Computed values

With HSE06, we obtain for the Sc-Cu pair (Sc_Hf–Cu_i) in monoclinic HfO2 [P21/c, #14] (charge +1, spin 1/2, about C1 symmetry, nucleus: O with 1 Cu at 1.93 Å and 3 Hf at 2.15 to 2.21 Å, 1.93 Å from the atom with the most spin) a ¹⁷O HFC principal value Aii (lowest in magnitude) of -24.8 MHz, an oxygen-17 hyperfine interaction tensor eigenvalue with the middle absolute value of -25.0 MHz, a largest-magnitude principal value of the ¹⁷O hyperfine tensor of -71.8 MHz and a core-polarisation term of the isotropic ¹⁷O HFCC of 12.4 MHz.
With HSE06, we obtain for F on O's site next to Zr on Al's site in α-Al2O3 [R-3c] (charge +1, spin 1/2, about C1 symmetry, nucleus: O with 3 Al at 1.83 to 1.99 Å and 1 Zr at 2.16 Å, 2.16 Å from the atom with the most spin) a ¹⁷O HFC principal value Aii (lowest in magnitude) of 2.17 MHz, an oxygen-17 hyperfine interaction tensor eigenvalue with the middle absolute value of 3.24 MHz, a largest-magnitude principal value of the ¹⁷O hyperfine tensor of -13.3 MHz and a core-polarisation term of the isotropic ¹⁷O HFCC of 2.50 MHz.